First-principles data

compound	space group	case	method	work function [eV]	expt.
Pt₅SiSb	P4/mmm	(001) surface	r²SCAN	4.63	-
SrOs₃PtSb₁₂	R3̄	(022̄1) surface	r²SCAN	4.37	-
Nb₆InSb	Pm3̄	(211) surface	GGA-PBEsol	4.01	-
L12-ordered AgAu₃	-	(111) surface	r²SCAN	4.93	-
KAu5	P6/mmm	(11-21) surface	r²SCAN	4.15	-
HfVMo	Imma	(010) surface	r²SCAN	3.86	-
AlB2-type ZrB2	P6/mmm	(11-22) surface	r²SCAN	3.73	ZrB2 (P6/mmm): work function 3.6 eV (thermionic emission)
Mg6Pd3Sn	P-3m1	(11-20) surface	r²SCAN	4.04	-
Ti₂InN	P4/nmm	(001) surface	r²SCAN	4.14	-
HfSF	P2₁3	(410) surface	r²SCAN	4.09	-
karelianite (V₂O₃)	-	(0001) surface	r²SCAN	3.39	V2O3 (R-3c): work function 4.9 eV (photoemission spectroscopy)
MgAlB₄	Cmmm	(131) surface	r²SCAN	4.27	-
Hf6CN	P-31c	(0001) surface	r²SCAN	4.46	-
Ti₂Nb	P6/mmm	(303̄1) surface	r²SCAN	3.39	-
Sr₇LaPt₂	C2/m	(110) surface	r²SCAN	2.50	-
Ca₂Fe₂N₃	C2/m	(100) surface	r²SCAN	3.44	-